First-principles data

| crystal | functional | remark | result |
|---|---|---|---|
| Pd (111)/SrF2 (110) interface | r2SCAN+rVV10 | - | separation between the metal and substrate slabs 2.59 angstrom |
| Co (0001)/La2SiO5 (100) interface | r2SCAN+rVV10 | - | separation between the metal and substrate slabs 1.75 angstrom |
| Ni3S2 (10-11)/CaF2 (110) interface | r2SCAN+rVV10 | this method failed a lab check: work of separation | W_sep 0.430 J/m² |
| GaP0.125As0.875/AlP0.25As0.75 heterojunction grown on GaAs(001) | HSE06 + SOC | - | CBM of the second layer relative to the first layer -0.102 eV; VBM of the first layer relative to the second layer 0.642 eV; theoretical band gap E_g of the first layer 1.40 eV; theoretical band gap E_g of the second layer 1.94 eV |
| Fe (110)/AlP (110) contact | r2SCAN+rVV10 with HSE06 band edges | this method failed a lab check: a barrier's change between two metals on one substrate | electron barrier height 0.567 eV; hole barrier height 1.70 eV |
| CH/GaGeTe van der Waals heterostructure | r2SCAN+rVV10 | - | adhesion energy 12.2 meV Å⁻²; separation between the two sheets 3.04 angstrom; interfacial dipole shift -0.0619 eV |
| PbTe (110) grown on SnO2 (100), lattice match 3 | r2SCAN+rVV10 with HSE06 band edges | - | VBM of the film relative to the substrate 3.07 eV; CBM of the film relative to the substrate 0.598 eV |
| P-43m Cu3NbSe4(110) on I-42d CuInSe2(110) | r2SCAN+rVV10 | - | W_sep 0.643 J/m²; minimum interfacial distance 2.32 angstrom; interface dipole (ID) -0.152 eV |